{"formula": "RbLiHgTe2", "sg": "I-4m2", "xc": "PET-OMAD-S (machine-learned potential)", "formation enthalpy [eV per atom]": -0.75}